Calculated properties

Formula	Symmetry	Method	Crystallographic density Dx [g/cc]	Decomposition energy ΔEd (compound minus competing phases) [meV per atom]	DOS at EF [per eV per atom]
Nd5Pt2Bi	I4/mcm	r²SCAN	9.54	16	0.80